First-principles data

Calculations on neutral antisite In on the Al sublattice (In_Al) (site 1 of 3) in InGaAl3N5 [Imm2] (50-atom cell) with DFT-HSE06 yield a calculated widest gap near the Fermi level of 3.126 eV and a calculated gap between filled and empty levels of 3.126 eV.

Calculations on neutral B at an interstitial site (B_i) in Sc8Te [P-62m] (27-atom cell, Sc-rich) with PET-OMAD-S (machine-learned potential) yield a defect formation energy of 0.01 eV.

With GW (G₀W₀@r²SCAN), we obtain for Zn on the Cd site (Zn_Cd) (site 1 of 5) in Cd5HgS3Se3 [Cm] (1 in 15) a calculated widest gap near the Fermi level of 1.226 eV and a calculated gap between filled and empty levels of 1.226 eV.

With DFT-r2SCAN, we obtain for Ni substituting for Cr in AgCrTiS4 [P2/m] (1 in 4) a substitution energy of 2.02 eV.

Calculations on hollandite-type KCr4O8 with LDA+U yield a density of states within about 0.4 eV of the Fermi level of 0.268 states/eV per atom, a spin polarisation near the Fermi level of 100 % and a largest spin moment on one atom of 2.451 μB.

With DFT-PBEsol, we obtain for Sc substituting for Y (site 2 of 2) in Y3BiTe2 [C2/m] (1 in 15) a lattice constant a of 7.481 Å, a lattice constant b of 12.96 Å, a lattice constant c of 4.333 Å, a mean distance from the doped site to its 6 nearest neighbours of 2.971 Å and a change in volume per atom of -0.838 %.

Calculations on a (100)-cut slab of Y4ScSb5 (about 14 Å thick ({310} on the underlying cubic axes), with Dy for the outermost Y) with DFT-PBEsol yield a net moment of 0.31 μB/atom.

With DFT-HSE06, we obtain for neutral antisite C on the Si sublattice (C_Si) (site 1 of 7) in Ge3Si7C2 [P3m1] (48-atom cell, from the pure elements) (remark: doubtful: it includes the strain energy of another functional's geometry) a defect formation energy of 1.08 eV.

Calculations on a neutral Li interstitial in Y4ScP5 [I4/m] (30-atom cell) with vdW-DF2 yield a density of states within about 0.4 eV of the Fermi level of 0.134 states/eV per atom.

With DFT (LDA), we obtain for a free-standing 2D crystal of Sn5S6Se4 [C2/m] (2 layers) an electron affinity of 5.48 eV.

Calculations on a neutral In-on-Sb antisite in InAu2Sb [P-6m2] (32-atom cell, from the pure elements) with PBEsol+D3(BJ) (remark: doubtful: it includes the strain energy of another functional's geometry) yield a defect formation energy of -0.35 eV.

With SevenNet-0 (machine-learned potential), we obtain for Mg2ZnCdS4 [Cm] a transverse speed of sound in a polycrystal of 2.616 km/s and an elastic Debye temperature of 306.7 K.

With v2-sregTM, we obtain for a sheet of Pb2Bi2S5 [P-3m1] (1 layer) an ionization energy of 6.27 eV.

Calculations on a CoNi3Al3(100) slab [Imm2] (5.3 Å film) with DFT-r2SCAN yield a work function of 4.30 eV.

Calculations on Ni3Sn2Sb [Cmcm] with HSEsol yield a density of states within about 0.4 eV of the Fermi level of 0.351 states/eV per atom.

With DFT-HSE06, we obtain for the (110) surface of HgS [P42/mnm] (12.7 Å film) a calculated smallest direct gap of 1.290 eV. Measurements on bulk HgS (hexagonal, P3121) find a band gap of 2.0 eV (300 K).